DFT results

trirutile magnesium tantalate, Mo_Ta center, 1 out of 8; DFT-LDA; M_tot per cell 1 μ_B; maximum local spin moment 0.487 μ_B